Task: estimate the SevenNet-l3i5 (machine-learned potential) result for V₈Pt (space group I4/mmm, no. 139).
Answer: ΔHf -0.1 eV per atom

Task: estimate the PET-OMAD-S (machine-learned potential) result for Sb₂AlP₂As (space group I4/mmm, no. 139).
Answer: ΔHf 0.0 eV per atom